Simulation summary

| Crystal | System | Method | Remark | Result |
|---|---|---|---|---|
| HfO2:(Ba,Mo) in the polar Pca2₁ phase, on 3.12% and 3.12% of cation sites respectively | no applied stress, one SQS realization with cell contents Hf30BaMoO64 | DFT (r2SCAN) | not checked against measurements | calculated E_g (counting any defect levels) 1.90 eV |
| antipolar orthorhombic (Pbca) Hf0.5Zr0.5O2 with Sr on 3.12% of the cation sites and compensating vacancies on 1.56% of the O sites | clamped to the polar phase's (001) plane at +2% biaxial strain, in its own lowest orientation, one quasi-random Zr16Hf15SrO63 cell | DFT (r2SCAN) | not checked against measurements | calculated E_g (counting any defect levels) 4.41 eV |
| wurtzite-type Zn0.67Mg0.33O containing Si at 4.17% of cation sites and charge-balancing cation vacancies at 4.17% of cation sites | zero stress, one Zn28Mg16Si2O48 SQS supercell, coherent switching path through the planar layered-hexagonal structure | HSE06 on r2SCAN+rVV10 geometries | - | calculated E_g (at the transition state) 3.17 eV |
| Pca2₁ HfO2 with 3.12% Be on cation sites, compensated by vacancies on 1.56% of O sites | film orientation (111), biaxial strain 0%, one Hf31BeO63 SQS, switching path: uniform, polar ↔ spacer layer swap | HSE06 on r2SCAN+rVV10 geometries | another path to the same state is lower | calculated E_g (at the transition state) 5.73 eV |
| Janus monolayer SnSiSe2 of SnS type with Si–Se in the top sublayer and Sn–Se in the bottom sublayer | relaxed from a polar initial structure | HSE06 on r2SCAN+rVV10 geometries | not checked against measurements; another form is lower than the polar one | calculated E_g 1.35 eV |
| sphalerite-structure AlN:(Mg,V) with 25 at.% Mg and 12.5 at.% V relative to all cations | no applied stress, one SQS realization with cell contents Al30Mg12V6N48 | DFT-PBEsol | the same calculation in HSE06 missed its lab check | calculated E_g (counting any defect levels) 0.59 eV |
| Pca2₁ HfO2 with 6.25% Y on cation sites, compensated by vacancies on 1.56% of O sites | 0% biaxially strained (001) film, disorder represented by a single Hf30Y2O63 SQS, concerted polarization flip along the tetragonal pathway | HSE06 on r2SCAN+rVV10 geometries | the tetragonal structure is no minimum here, so the path may pass by others | calculated E_g (at the transition state) 5.40 eV |
| Al,H-codoped polar orthorhombic Hf0.5Zr0.5O2 (Pca2₁) with Al on 6.25% of cation sites and H on 3.12% of anion sites | zero stress, one Hf15Zr15Al2O62H2 SQS supercell, best unconstrained minimum-energy path found for switching 32 f.u. | HSE06 on r2SCAN+rVV10 geometries | - | calculated E_g (at the transition state) 5.55 eV |
| P21/c monoclinic phase of HfO2 with Sc dopants on 6.25% of cation sites and Mo co-dopants on 3.12% | no applied stress, one SQS realization with cell contents Hf29Sc2MoO64 | hybrid DFT (HSE06) | not checked against measurements | calculated E_g (counting any defect levels) 3.19 eV |
| ferroelectric orthorhombic HfO2 (space group Pca21) with 6.25% of the anion sites occupied by S | zero stress, Hf32O60S4 supercell, homogeneous switching via Pbcm with O atoms crossing the cation planes | HSE06 on r2SCAN+rVV10 geometries | - | calculated E_g (at the transition state) 3.97 eV |
| Sr/Si co-substituted wurtzite AlN with cation-site fractions of 12.5% Sr and 12.5% Si | no applied stress, one SQS realization with cell contents Al36Sr6Si6N48 | HSE06 on r2SCAN+rVV10 geometries | this method missed its lab check | calculated E_g (counting any defect levels) 3.21 eV |
| Na/Al co-substituted wurtzite ZnO with cation-site fractions of 8.33% Na and 8.33% Al | no applied stress, one SQS realization with cell contents Zn40Na4Al4O48 | HSE06 on r2SCAN+rVV10 geometries | this method missed its lab check | calculated E_g (counting any defect levels) 2.47 eV |
| monoclinic Hf0.5Zr0.5O2 of space group P21/c doped with Sc at a 6.25% cation-site fraction and H at a 3.12% anion-site fraction | no applied stress, one SQS realization with cell contents Hf15Zr15Sc2O62H2 | DFT-PBEsol | not checked against measurements | calculated E_g (counting any defect levels) 3.82 eV |
| Sr/Zr co-substituted AlN in the layered hexagonal phase, kept flat, with cation-site fractions of 8.33% and 8.33%, respectively | no applied stress, one SQS realization with cell contents Al40Sr4Zr4N48 | HSE06 on r2SCAN+rVV10 geometries | this method missed its lab check | calculated E_g (counting any defect levels) 2.99 eV |
| Pca2₁ Hf0.5Zr0.5O2 with 6.25% Tm on cation sites, compensated by vacancies on 1.56% of O sites | no applied stress, one SQS realization with cell contents Hf15Zr15Tm2O63 | hybrid DFT (HSE06) | not checked against measurements; 4f levels left out | calculated E_g (counting any defect levels) 4.98 eV |
| perovskite-type BaZrO3 incorporating 1 Al on the Zr sublattice and 1 H in the interstices per 8 formula units | lowest-energy configuration found, zero stress, space group Pm | HSE06 on r2SCAN+rVV10 geometries | not checked against measurements; its symmetry isn't settled | calculated E_g 4.58 eV |